formula & space group & system & theory & remark & result & measured \\
\hline
Ag2 Ba1 P2 Sr1 & P$\bar{3}$m1 & Ge substitutional on P, 1 out of 8 & PBEsol+D3 & doubtful: it includes the strain energy of another functional's geometry & substitution energy 1.2 eV & - \\
Al4 Ga2 In1 P7 & Imm2 & neutral antisite In on the P sublattice (site 7 of 7), 28-atom host supercell, chemical potentials taken from the elemental phases & DFT (PBEsol) & - & formation energy 2.5 eV & - \\
Al2 C2 Hf1 V3 & P3m1 & neutral vanadium vacancy (site 3 of 3), cell size N$_{atoms}$ = 32 & DFT (PBEsol) & - & density of states within about 0.4 eV of the Fermi level 0.528 states/eV per atom & - \\
NbIrCo4 & F-43m & neutral Ir vacancy, 24-atom cell & HSE12 & doubtful: the run may have ended in a false, metastable or unconverged electronic or spin state & density of states within about 0.4 eV of the Fermi level 0.326 states/eV per atom; spin polarisation near the Fermi level -18.09 %; net spin moment of the cell 29.91 μB; largest spin moment on one atom 2.160 μB & - \\
europium diselenide (EuSe$_2$) & Immm & - & DFT (r2SCAN) & doubtful: it includes the strain energy of another functional's geometry & formation energy -1.5 eV/atom & - \\
Hf1 Nb2 O9 Sr3 & P4/mmm & neutral O vacancy (site 2 of 4), cell size N$_{atoms}$ = 30 & r2SCAN+rVV10 & - & density of states within about 0.4 eV of the Fermi level 0.191 states/eV per atom & - \\
Ru1 Zn2 Zr3 & P$\bar{3}$m1 & Ni substitutional on Zn, 1 out of 12 & r2SCAN+rVV10 & - & substitution energy 0.0 eV & - \\
barium manganese tetrafluoride (BaMnF$_4$) & Cmc2$_1$ & - & HSEsol & not the ground state & largest spin moment on one atom 4.419 μB & ordered moment 4.8 μB (for Mn, neutron diffraction) \\
C1 Ge1 Si1 & Cm & P substitutional on C (site 1 of 2), 1 out of 12 & DFT (r2SCAN) & - & density of states within about 0.4 eV of the Fermi level 0.119 states/eV per atom & - \\
Cu2 La1 O4 Y1 & P$\bar{3}$m1 & - & DD-r2SCANH & - & theoretical widest gap near the Fermi level 4.482 eV; theoretical gap between filled and empty levels 4.482 eV & - \\
Au2Ag & Pnma & (100) surface, 5.8 Å film & HISS & doubtful: it includes the strain energy of another functional's geometry & surface energy 1.1 J/m2 & - \\
Co4 Cr1 Ga3 & P4/mmm & - & DFT (PBEsol) & doubtful: the average over energy may be far from the value at the Fermi level itself, and can even change the other way & spin polarisation near the Fermi level 44.08 % & - \\
N1 Ni2 Si2 Sr1 (100) surface & I4/mmm & 9.5 Å slab & hybrid DFT (HSE06) & doubtful: it includes the strain energy of another functional's geometry & surface energy 1.4 J/m2 & - \\
Cr1 N5 Nb4 (100) surface & I4/m & 3.4 Å slab & DFT (PBEsol) & - & density of states within about 0.2 eV of the Fermi level 0.566 states/eV per atom; spin polarisation near the Fermi level -12.13 % & - \\
Ca2 Pd3 Sb1 (10$\bar{1}$0) surface & P6$_3$/mmc & 14.5 Å slab & r2SCAN+SOC & - & work function 2.9 eV & - \\
K1 Na1 Se2 Zn1 & - & thin (001)-oriented layer, roughly 8 angstroms thick, using the ordered phase's crystallographic axes, outermost selenium atoms replaced by sulfur & HISS & - & theoretical smallest direct gap 3.459 eV & - \\
Bi1 Pd1 Se1 & P2$_1$3 & - & PET-OMat-S (machine-learned potential) & - & formation energy -0.4 eV/atom & - \\
TbTiSi & P4/nmm & (100) surface, 4.0 Å film & DFT (PBEsol) & doubtful & density of states within about 0.2 eV of the Fermi level 3.258 states/eV per atom & - \\
S6 Y5 & C2/m & - & DFT (PBEsol) & - & bulk modulus 80 GPa & - \\
cotunnite-type calcium dihydride & Pnma & - & HSE06+BSE & - & binding energy of the lowest direct exciton 0.666 eV; energy of the lowest bright exciton 4.126 eV; refractive index at 589 nm with excitons 2.384 & - \\
C1 Ge4 Sn3 (11$\bar{2}$0) surface & P3m1 & 6.1 Å slab & DFT (PBEsol) & - & work function 4.3 eV & - \\
Al1 Mg1 Sb1 Te1 & Cm & - & DFT (PBEsol) & - & lattice constant a 7.654 Å; lattice constant b 4.419 Å; lattice constant c 7.821 Å; density 3.993 g/cm³; mean distance to the nearest neighbour 2.701 Å; mean distance from Mg to its 4 nearest neighbours 2.779 Å & - \\
Ge7 Se7 Sn1 Te1 & Pmm2 & neutral Se self-interstitial, 32-atom host supercell, chemical potentials taken from the elemental phases & PET-OMat-S (machine-learned potential) & - & formation energy 1.6 eV & - \\
ZnPo & F-43m & neutral F interstitial, 32-atom cell, Zn-rich & r2SCAN-L & doubtful: it includes the strain energy of another functional's geometry & formation energy -2.1 eV & - \\